At the harmonic transition-state theory on RPBE//rev-vdW-DF2 level, the reaction Ru(dmbd)(CO)3* + O* → Ru(CO)3* + CH3C(CH2)C(CH3)CH2O* on Ru(10-15) (dmbd: 2,3-dimethylbutadiene) (remark: only an estimate, as no saddle converged) shows a log10 of the site-normalized forward rate constant in s⁻¹ at unit coverages, 200 °C of -9.8, a log10 of the site-normalized forward rate constant in s⁻¹ at unit coverages, 300 °C of -5.2, a log10 of the site-normalized forward rate constant in s⁻¹ at unit coverages, 400 °C of -2.0 and a base-10 logarithm of the per-site reverse rate constant in s⁻¹ at 300 °C and unit coverages of -13.1.